First-principles data

derived from HSE06, and from the study of doping limits (r2SCAN, against HSE06's band edges) predicts that CuZn2AlSe4 (I-4) has an energy difference between the n-type and p-type doping limits of 1.04 eV.